{"compound": "Ca2ZrO4", "space_group": "Pbam, orthorhombic", "system": "Li interstitial defect", "method": "r²SCAN, against HSE06's band edges", "position of the defect's donor level below E_CBM [eV]": 0.86, "deepest defect level measured from the nearest band edge [eV]": 0.86}
{"compound": "Zn2SiO4 phase IV", "system": "B replacing Si", "method": "r²SCAN, against HSE06's band edges", "position of the defect's donor level below E_CBM [eV]": 3.98}
{"compound": "beta-MgMoO4", "space_group": "C2/m, monoclinic", "system": "O-on-Mg antisite", "method": "r²SCAN, against HSE06's band edges", "position of the defect's donor level below E_CBM [eV]": 3.62, "acceptor energy level E_A measured from the top of the valence band [eV]": 1.57, "deepest defect level measured from the nearest band edge [eV]": 2.26}
{"compound": "Ba3Y2O6", "space_group": "I4/mmm, tetragonal", "system": "K interstitial defect", "method": "a hydrogen-like model (on r²SCAN's band mass)", "remark": "a hydrogen-like estimate", "position of the defect's donor level below E_CBM [eV]": 0.01, "deepest defect level measured from the nearest band edge [eV]": 0.01}
{"compound": "Cu2CdGeTe2S2", "space_group": "C2, monoclinic", "system": "Cl interstitial defect", "method": "r²SCAN, against HSE06's band edges", "position of the defect's donor level below E_CBM [eV]": 0.70, "acceptor energy level E_A measured from the top of the valence band [eV]": 0.70, "deepest defect level measured from the nearest band edge [eV]": 0.35}
{"compound": "tetragonal CdP2", "system": "Ag interstitial defect", "method": "r²SCAN, against HSE06's band edges", "position of the defect's donor level below E_CBM [eV]": 0.47, "acceptor energy level E_A measured from the top of the valence band [eV]": 1.94, "deepest defect level measured from the nearest band edge [eV]": 0.47}
{"compound": "BeSiP2", "space_group": "I-42d", "system": "interstitial H", "method": "r²SCAN, against HSE06's band edges", "position of the defect's donor level below E_CBM [eV]": 0.52, "acceptor energy level E_A measured from the top of the valence band [eV]": 1.35, "deepest defect level measured from the nearest band edge [eV]": 0.52, "defect formation energy of the +1 hydrogen interstitial at the valence band edge with respect to gaseous H2 [eV]": 0.93}
{"compound": "Sc2Mo3O12", "space_group": "Pbcn, orthorhombic", "system": "Na interstitial defect", "method": "r²SCAN, against HSE06's band edges", "position of the defect's donor level below E_CBM [eV]": 1.05, "deepest defect level measured from the nearest band edge [eV]": 1.05}
{"compound": "Y3BiO6", "space_group": "R-3", "system": "Ni on Y's site", "method": "r²SCAN, against HSE06's band edges", "position of the defect's donor level below E_CBM [eV]": 2.99, "acceptor energy level E_A measured from the top of the valence band [eV]": 0.85, "deepest defect level measured from the nearest band edge [eV]": 1.67}
{"compound": "MgHg2S3", "space_group": "Imm2, orthorhombic", "system": "Na interstitial defect", "method": "a hydrogen-like model (on r²SCAN+rVV10's band mass)", "remark": "a hydrogen-like estimate", "position of the defect's donor level below E_CBM [eV]": 0.01, "deepest defect level measured from the nearest band edge [eV]": 0.01}
{"compound": "ordered Cd0.2Zn0.8Te0.8Se0.2", "space_group": "Imm2, orthorhombic", "system": "Ga replacing Zn", "method": "r²SCAN+rVV10, against HSE06's band edges", "position of the defect's donor level below E_CBM [eV]": 0.30, "acceptor energy level E_A measured from the top of the valence band [eV]": 1.73, "deepest defect level measured from the nearest band edge [eV]": 0.30}
{"compound": "Cd2Si2As3P", "space_group": "C2", "system": "interstitial Be", "method": "r²SCAN, against HSE06's band edges", "position of the defect's donor level below E_CBM [eV]": 0.63, "deepest defect level measured from the nearest band edge [eV]": 0.63}
{"compound": "barium tetragermanate-type BaSi4O9", "space_group": "P321, trigonal", "system": "Ge interstitial defect", "method": "r²SCAN, against HSE06's band edges", "position of the defect's donor level below E_CBM [eV]": 1.98, "deepest defect level measured from the nearest band edge [eV]": 2.88}
{"compound": "CaBi2O6", "space_group": "P-31m", "system": "interstitial Al", "method": "a hydrogen-like model (on r²SCAN's band mass)", "remark": "a hydrogen-like estimate", "position of the defect's donor level below E_CBM [eV]": 0.04}
{"compound": "PN5S3F2", "space_group": "R3m, rhombohedral", "system": "Li interstitial defect", "method": "r²SCAN+rVV10, against HSE06's band edges", "position of the defect's donor level below E_CBM [eV]": 1.35, "deepest defect level measured from the nearest band edge [eV]": 1.35}
{"compound": "Bi14Mo5O36", "space_group": "C2, monoclinic", "system": "K interstitial defect", "method": "r²SCAN, against HSE06's band edges", "position of the defect's donor level below E_CBM [eV]": 0.83, "deepest defect level measured from the nearest band edge [eV]": 0.83}